Q: What does HSE06+D3(BJ) give for an I substitutional on Se (I_Se) (3-fold site) in rhombohedral Bi2Se3 (space group R-3m) (substitution level 1/21) (remark: doubtful: it includes the strain energy of another functional's geometry)?
A: The substitution energy is 0.31 eV.

Q: What does r2SCAN+SOC give for a Sb substitutional on Ge (Sb_Ge) (next to 4 Sn) in SnGe2 (space group I-4m2) (substitution level 1/20) (remark: doubtful: it includes the strain energy of another functional's geometry)?
A: The substitution energy is 0.48 eV.